Simulation summary

Formula & Symmetry & System & Theory & ¹¹B Fermi contact term A$_{iso}$ [MHz] & b(¹¹B) (A∥ = a + 2b) [MHz] & Nuclear quadrupole coupling constant of ¹¹B [MHz] & Spin-up minus spin-down electron count in the atom's Voronoi cell [electrons] \\
\hline
cubic BN (boron nitride) & F$\bar{4}$3m, #216 & silicon-vacancy pair (Si$_{B}$–V$_{N}$), charge 0, spin 1, about C3v symmetry, nucleus: B with 3 N at 1.54 to 1.56 Å and 1 Si at 2.18 Å, 2.18 Å from the atom with the most spin, mean of 3 alike & DD-PBE0 on HSE06 geometries & 81.1 & 13.3 & 0.47 & 0.356 \\